DFT results

- otherwise H-terminated Si(110), band of the bend of SiH bonded to three Si (4 modes per cell) beside the reacting site before the step PH3(g) → PH2* + H* (at two bonded surface atoms (bare Ge and bare Ge)), 1.3 nm² surface cell: rev-vdW-DF2 harmonic vibrational frequency (intensity-weighted average) 603 cm⁻¹